First-principles data

PBE0 gives S2Se2SiSn2 [Cm] (remark: doubtful: it includes the strain energy of another functional's geometry) an enthalpy of mixing ΔH_mix from the Cm end members Sn2SiSe4 and Sn2SiS4 of -14.28 meV/atom.